{"compound": "C18H12Cl2N2O4", "space_group": "P-1", "method": "r²SCAN+rVV10", "field gradient Vzz (N) [×10²¹ V/m²]": 2.34, "field gradient's asymmetry (N)": 0.67, "quadrupole coupling size (N) [MHz]": 1.15, "highest NQR line (N) [MHz]": 1.06, "field gradient Vzz (Cl) [×10²¹ V/m²]": 34.2, "field gradient's asymmetry (Cl)": 0.09}
{"compound": "Ga6FeLa2", "space_group": "Fm-3m, #225", "method": "r²SCAN + SOC", "orbital moments (spins along a, Fe) [μB]": 0.076}
{"compound": "Zn2IrMg", "space_group": "I4/mmm, #139", "method": "r²SCAN", "bulk modulus [GPa]": 137}
{"compound": "In4Pd4Sr3", "space_group": "Immm, #71", "method": "r²SCAN", "plasma frequency [eV]": 3.94, "rms Fermi velocity [×10⁵ m/s]": 5.97, "resistivity times mean free path [×10⁻¹⁶ Ω m²]": 19.9, "lowest plasma frequency [eV]": 3.32, "highest plasma frequency [eV]": 4.46, "resistivity times mean free path along best axis [×10⁻¹⁶ Ω m²]": 14.7}
{"compound": "La4O4ICl3", "space_group": "P4mm, #99", "method": "r²SCAN+rVV10", "electron mass (in the ab plane) [m_e]": 0.66, "electron mass (along c) [m_e]": 9.1}
{"compound": "Ta3MnTe8", "space_group": "R3m, #160", "method": "r²SCAN+rVV10", "mean Bader charge (Mn) [e]": 0.77, "mean Bader charge (Ta) [e]": 1.30, "mean Bader charge (Te) [e]": -0.58}
{"compound": "Au3MgBa6", "space_group": "P21/m, #11", "method": "r²SCAN", "mean Bader charge (Ba) [e]": 0.94, "mean Bader charge (Mg) [e]": -0.82, "mean Bader charge (Au) [e]": -1.60}
{"compound": "VGaZnO4", "space_group": "C2/m, #12", "method": "r²SCAN+U", "hole mass (along b) [m_e]": 4.6, "hole mass (at 16° from the normal to the ab plane) [m_e]": 30}
{"compound": "In7AlSb8", "space_group": "F-43m", "method": "r²SCAN+rVV10 shifted to the HSE06 gap", "refractive index at long wavelengths": 3.65, "electronic permittivity": 13.3, "refractive index at 589 nm": 4.90, "onset of direct absorption at 1 per μm [eV]": 0.66, "calculated onset above band gap [eV]": 0.07, "onset of direct absorption at 10 per μm [eV]": 1.86}
{"compound": "Ba3YRh2O9", "space_group": "P-3m1", "method": "r²SCAN", "mean spins with what they induce (Rh) [μB]": 1.49}
{"compound": "Ir4Co", "space_group": "R-3m, #166", "method": "r²SCAN", "formation energy [eV/atom]": 0.0}
{"compound": "Ga2CoGd", "space_group": "Cmmm, #65", "method": "r²SCAN", "resistivity times mean free path along worst axis [×10⁻¹⁶ Ω m²]": 66.1}
{"compound": "RhFe6V", "space_group": "P4/mmm, #123", "method": "r²SCAN", "states at the Fermi level [per eV per atom]": 0.40}
{"compound": "Co3Eu2O8", "space_group": "C2/m, #12", "method": "r²SCAN+U", "electrons per atom (filled shells, Eu 5d)": 1.1, "band centre from the valence band top (filled shells, Eu 5d) [eV]": -3.40, "electrons per atom (filled shells, Eu 4f)": 6.3, "band centre from the valence band top (filled shells, Eu 4f) [eV]": -0.66, "electrons per atom (filled shells, Co 3d)": 7.1, "band centre from the valence band top (filled shells, Co 3d) [eV]": -2.71}
{"compound": "Ga2InF9", "space_group": "P321, #150", "method": "r²SCAN", "volume [Å³/atom]": 13}
{"compound": "Na5CoO5C", "space_group": "P2, #3", "method": "HSE06", "calculated least direct gap [eV]": 2.82}
{"compound": "AlPtDy", "space_group": "Pnma, #62", "method": "r²SCAN", "nearest neighbours (Pt–Al) [Å]": 2.58, "nearest neighbours (Dy–Pt) [Å]": 2.84}
{"compound": "YCa", "space_group": "R-3m, #166", "method": "r²SCAN", "reflectance (450 nm) [%]": 54, "reflectance (550 nm) [%]": 59, "reflectance (633 nm) [%]": 63, "reflectance (650 nm) [%]": 63}
{"compound": "Lu-123 (Cu3LuBa2O7)", "method": "r²SCAN", "formation energy [eV/atom]": -2.0}
{"compound": "Ni3RuGe2", "space_group": "Pmc21", "method": "r²SCAN", "mean Bader charge (Ni) [e]": -0.04, "mean Bader charge (Ru) [e]": -0.18, "mean Bader charge (Ge) [e]": 0.15}
{"compound": "GaYPbCl6", "space_group": "P42nm, #102", "method": "r²SCAN+rVV10", "mean electron effective mass [m_e]": 1.00}
{"compound": "ULiI4", "space_group": "C2/m, #12", "method": "r²SCAN+rVV10", "electrons per atom (filled shells, U 6d)": 1.9, "electrons per atom (filled shells, U 5f)": 3.3, "band centre from the valence band top (filled shells, U 5f) [eV]": -0.11, "electrons per atom (filled shells, I 5p)": 5.3, "band centre from the valence band top (filled shells, I 5p) [eV]": -3.15}
{"compound": "C12H36AlCl3O6S6", "space_group": "R-3", "method": "r²SCAN+rVV10 shifted to the HSE06 gap", "onset of direct absorption at 1 per μm [eV]": 5.63, "calculated onset above band gap [eV]": 0.17, "onset of direct absorption at 10 per μm [eV]": 6.51, "direct absorption at 589 nm [per μm]": 0.00, "efficiency of an ideal solar cell 0.5 μm thick by direct absorption [%]": 0.0}
{"compound": "RuNbCa", "space_group": "P4/nmm, #129", "method": "r²SCAN", "interband ε2 (0.5 eV)": 32, "interband ε2 (0.75 eV)": 20, "interband ε2 (1 eV)": 19, "interband ε2 (1.25 eV)": 23, "interband ε2 (1.5 eV)": 18, "interband ε2 (2 eV)": 18}